Computed values

## gaseous Fe(C4H6)(CO)3, name: (butadiene)tricarbonyliron
ωB97M-V//ωB97X-D3(BJ) results
Fe 3d share of the extra electron's orbital in the rearranged anion: 63 %
C 2p share of the extra electron's orbital in the rearranged anion: 16 %
C 2s share of the extra electron's orbital in the rearranged anion: 9 %
O 2p share of the extra electron's orbital in the rearranged anion: 6 %
share of the extra electron's orbital in the rearranged anion that lies outside the free atoms' occupied shells: 5 %
root-mean-square radius of the extra electron's orbital in the rearranged anion: 1.5 Å